First-principles data

Within PET-MAD-S 1.6+D3(BJ) (machine-learned potential), Ga₈Sb₃As₅ (space group I-4m2) is found to have a formation energy referenced to the F-43m phases of GaAs and GaSb of 26.70 meV per atom.
Ga8Sb7As (space group F-43m) was studied in HSE06 (remark: doubtful: it includes the strain energy of another functional's geometry), where its formation energy referenced to the F-43m phases of GaAs and GaSb equals 16.09 meV per atom.